First-principles data

Ba8Ge2P (C2/m) / DFT (r2SCAN) / mean Bader basin volume V_Bader of Ba: 39.7 Å^3 / mean Bader basin volume V_Bader of Ge: 50.2 Å^3 / mean Bader basin volume V_Bader of P: 45.9 Å^3
ZrMnCoSi2 (zirconium manganese cobalt silicide) (I-4m2) / DFT (r2SCAN) / Si–Si nearest-neighbor distance: 2.32 Å / first-neighbor distance r(Co–Si): 2.34 Å / first-neighbor distance r(Mn–Si): 2.34 Å / first-neighbor distance r(Zr–Si): 2.89 Å